{"compound": "Cd3GeTe4", "space_group": "Pm-3m", "method": "rSCAN", "energy of formation [eV per atom]": -0.28}
{"compound": "RaMgBiH", "space_group": "P3m1", "method": "r²SCAN", "energy of formation [eV per atom]": -0.75}
{"compound": "Mg2CdSn3O6", "space_group": "Cm", "method": "r²SCAN", "remark": "doubtful: it includes the strain energy of another functional's geometry", "energy of formation [eV per atom]": -1.78}
{"compound": "Na2HgF6", "space_group": "Fm-3m", "method": "r²SCAN", "energy of formation [eV per atom]": -1.72}
{"compound": "RuPt2Al4", "space_group": "C2/m", "method": "GGA-PBEsol", "energy of formation [eV per atom]": -0.57}
{"compound": "Mg6Rh2Pt", "space_group": "P-3m1", "method": "LDA", "remark": "doubtful: it includes the strain energy of another functional's geometry", "energy of formation [eV per atom]": -0.44}
{"compound": "Li2UF8", "space_group": "I4/mmm", "method": "r²SCAN", "energy of formation [eV per atom]": -3.31}
{"compound": "SbSeCl", "space_group": "P63mc", "method": "rev-vdW-DF2", "energy of formation [eV per atom]": -0.60}
{"compound": "Sc8TeSe3", "space_group": "I4mm", "method": "mBEEF", "remark": "doubtful: it includes the strain energy of another functional's geometry", "energy of formation [eV per atom]": -1.00}
{"compound": "Cu6AgAuZn4", "space_group": "I4/mmm", "method": "GGA-PBEsol", "energy of formation [eV per atom]": -0.07}
{"compound": "Sc2Cd", "space_group": "I4/mmm", "method": "vdW-DF-cx", "remark": "doubtful: it includes the strain energy of another functional's geometry", "energy of formation [eV per atom]": -0.19}
{"compound": "Pd2Li13", "space_group": "P-1", "method": "r²SCAN", "energy of formation [eV per atom]": -0.14}
{"compound": "AuAg2In2", "space_group": "I4mm", "method": "PET-OMat-S (machine-learned potential)", "energy of formation [eV per atom]": -0.06}
{"compound": "ZrMn2Al5", "space_group": "I4/mmm", "method": "r²SCAN", "energy of formation [eV per atom]": -0.44}
{"compound": "Ba3Ti2O7", "space_group": "Imm2", "method": "r²SCAN", "energy of formation [eV per atom]": -3.38}
{"compound": "Ag12InSn2", "space_group": "I4/m", "method": "PET-OMAD-S (machine-learned potential)", "energy of formation [eV per atom]": -0.03}